First-principles data

## HfO2 in Pca21, Ti on Hf's site, net spin 1 μB at charge +1 and 0 μB at charge 0
HISS results
remark: the same atoms are lower as another defect; the host itself traps this carrier about as well; this method missed its lab check
transition level above valence band (+1/0): 0.98 eV
transition level below conduction band (+1/0): 5.99 eV

## an adatom of Se on free-standing monolayer 2H-WSe2
r²SCAN+rVV10 results
remark: such values missed their lab check
transition level above valence band (0/-1): 1.96 eV
transition level below conduction band (0/-1): -0.26 eV
transition level relative to the vacuum level (0/-1): -3.38 eV

## rhombohedral Sb2Te3 in R-3m, interstitial Ta
r²SCAN+rVV10 with HSE06 band edges results
remark: an unsure finite-size correction; a lower state may be missing; spin-orbit coupling matters here, and is left out; less sure for a partly filled d or f shell; a charge may not be stable; this method missed its lab check
transition level above valence band (+3/+2): 0.19 eV
transition level below conduction band (+3/+2): 0.24 eV
transition level above valence band (+2/+1): 0.28 eV
transition level below conduction band (+2/+1): 0.15 eV
transition level above valence band (+1/0): 0.29 eV
transition level below conduction band (+1/0): 0.15 eV

## Ge-for-Mo substitution in a freestanding 2H-phase MoS2 monolayer
r²SCAN+rVV10 + spin-orbit coupling results
remark: such values missed their lab check
transition level above valence band (-1/-2): 1.79 eV
transition level below conduction band (-1/-2): -0.06 eV
transition level relative to the vacuum level (-1/-2): -4.34 eV

## α-Al2O3 in R-3c, Hg on Al's site, in its lowest form at each charge
DD-r²SCAN results
remark: not checked against measurements
transition level above valence band (0/-1): 2.73 eV
pressure coefficient of the transition level's height above the valence band (0/-1): 10 meV/GPa
pressure coefficient of the transition level's depth below the conduction band (0/-1): 40 meV/GPa

## C on As's site in free-standing monolayer arsenene (buckled honeycomb)
dielectric-dependent range-separated hybrid r²SCAN results
remark: such values missed their lab check
transition level above valence band (+1/0): 0.48 eV
transition level below conduction band (+1/0): 2.60 eV
transition level relative to the vacuum level (+1/0): -5.81 eV
transition level above valence band (0/-1): 2.40 eV
transition level below conduction band (0/-1): 0.68 eV
transition level relative to the vacuum level (0/-1): -3.89 eV

## HZO in P21, monoclinic, germanium on the hafnium site, alloy with an ordered atomic arrangement
r²SCAN with HSE06 band edges + a polaron self-interaction correction results
remark: a charge may not be stable; the host's gap may be too narrow; the carriers probably lie mostly on the host's atoms
transition level above valence band (+1/0): 0.88 eV
transition level below conduction band (+1/0): 4.83 eV

## alpha-aluminium fluoride, interstitial chlorine
r²SCAN with HSE06 band edges results
remark: a lower state may be missing; the host's gap may be too narrow
transition level above valence band (+1/0): 3.22 eV
transition level below conduction band (+1/0): 7.29 eV

## zinc-blende GeSi, tantalum on the silicon site
DD-RSH-CAM results
remark: spin-orbit coupling matters here, and is left out; less sure for a partly filled d or f shell
transition level above valence band (+1/0): 0.35 eV
transition level below conduction band (+1/0): 0.65 eV
transition level above valence band (0/-1): 0.70 eV
transition level below conduction band (0/-1): 0.31 eV

## beta-silicon nitride, rhodium on the silicon site, overall spin moment 0 μB when the defect charge is -3, 1 μB when it is -4
r²SCAN results
remark: one charge is never the lowest (negative U); the spin is unsure; an unsure charge correction; this method missed its lab check
transition level above valence band (-3/-4): 3.91 eV
transition level below conduction band (-3/-4): 1.08 eV

## Ge1 Si3 in P-4m2, tetragonal, interstitial phosphorus, alloy with an ordered atomic arrangement
DD-RSH-CAM results
remark: a lower state may be missing; a charge may not be stable; this method missed its lab check
transition level above valence band (+1/0): 0.44 eV
transition level below conduction band (+1/0): 0.45 eV
transition level above valence band (0/-1): 0.51 eV
transition level below conduction band (0/-1): 0.38 eV

## IGZO in P2/m, monoclinic, oxygen self-interstitial, cation-ordered cell, M = 1 μB at charge -1, M = 0 μB at charge -2
HSE results
remark: one charge is never the lowest (negative U)
transition level above valence band (-1/-2): 2.26 eV
transition level below conduction band (-1/-2): 0.76 eV

## YAG (Y3Al5O12) in Ia-3d, C on Y's site
HSE results
remark: the host's gap may be too narrow; this method missed its lab check
transition level above valence band (+1/0): 3.67 eV
transition level below conduction band (+1/0): 2.63 eV
transition level above valence band (0/-1): 4.21 eV
transition level below conduction band (0/-1): 2.08 eV
transition level above valence band (-1/-2): 5.08 eV
transition level below conduction band (-1/-2): 1.22 eV

## zinc-blende GaAs in F-43m, vacancy of As, net spin 0 μB at charge +3 and 1 μB at charge +2
r²SCAN results
remark: one charge is never the lowest (negative U); one charge would lose its carrier to a band; this method missed its lab check
transition level above valence band (+3/+2): -0.04 eV
transition level below conduction band (+3/+2): 1.00 eV

## hexagonal lanthana, interstitial zinc
DD-RSH-CAM results
remark: a lower state may be missing; r2SCAN misplaces the host's 4f levels; the host's gap may be too wide; this method missed its lab check
transition level above valence band (+2/0): 4.54 eV
transition level below conduction band (+2/0): 1.74 eV
transition level above valence band (0/-1): 5.15 eV
transition level below conduction band (0/-1): 1.13 eV
transition level above valence band (-1/-3): 5.31 eV
transition level below conduction band (-1/-3): 0.98 eV

## diamond cubic silicon, tin–platinum complex (Sn(Si)–Pt(Si)), overall spin moment 0 μB when the defect charge is 0, 1 μB when it is -1
r²SCAN results
remark: the spin is unsure; this method missed its lab check
transition level above valence band (0/-1): 0.77 eV
transition level below conduction band (0/-1): 0.01 eV

## wurtzite indium nitride in P63mc, hexagonal, interstitial titanium
DD-RSH-CAM + a hydrogenic model with r²SCAN's band mass results
remark: an unsure finite-size correction; a lower state may be missing; less sure for a partly filled d or f shell; this method missed its lab check
transition level above valence band (+1/0): 0.68 eV
transition level below conduction band (+1/0): 0.00 eV

## As1 Ge1 Se1 in Pnna, orthorhombic, interstitial oxygen
r²SCAN+rVV10 with HSE06 band edges results
remark: a lower state may be missing
transition level above valence band (0/-2): 1.92 eV
transition level below conduction band (0/-2): 0.35 eV

## Si2N2O in Cmc21, vacancy of Si, net spin 1 μB at charge -3 and 0 μB at charge -4
r²SCAN results
remark: an unsure charge correction; this method missed its lab check
transition level above valence band (-3/-4): 3.90 eV
transition level below conduction band (-3/-4): 1.73 eV

## Pb2ZrTiO6 in R3m, Cu on Pb's site, on the 3a site with 9 O neighbours at a mean 2.77 Å
r²SCAN with HSE06 band edges results
remark: a charge may not be stable; less sure for a partly filled d or f shell; the host's gap is unsure; this method missed its lab check
transition level above valence band (0/-1): 2.16 eV
transition level below conduction band (0/-1): 1.72 eV

## diamond-cubic Ge in Fd-3m, interstitial Ti, in its lowest form at each charge
HSE results
transition level above valence band (+2/+1): 0.17 eV
pressure coefficient of the transition level's height above the valence band (+2/+1): -22 meV/GPa
pressure coefficient of the transition level's depth below the conduction band (+2/+1): 72 meV/GPa

## m-zirconium dioxide, lead on the zirconium site
G0W0 from r²SCAN + r²SCAN relaxation energies results
remark: spin-orbit coupling matters here, and is left out; the host's gap may be too narrow; the carriers probably lie mostly on the host's atoms; not converged with the cell's size; not checked against measurements
transition level above valence band (0/-2): 2.98 eV

## Mo on Te's site beside a vacancy of Te across the layer in free-standing monolayer 2H-MoTe2
HSE results
remark: such values missed their lab check
transition level above valence band (0/-1): 1.00 eV
transition level below conduction band (0/-1): 0.57 eV
transition level relative to the vacuum level (0/-1): -4.22 eV
transition level above valence band (-1/-2): 1.41 eV
transition level below conduction band (-1/-2): 0.16 eV
transition level relative to the vacuum level (-1/-2): -3.80 eV

## 2H-aluminum nitride, antisite nitrogen on the aluminum sublattice, overall spin moment 0 μB when the defect charge is +2, 1 μB when it is +1
r²SCAN results
remark: this method missed its lab check
transition level above valence band (+2/+1): 0.61 eV
transition level below conduction band (+2/+1): 4.30 eV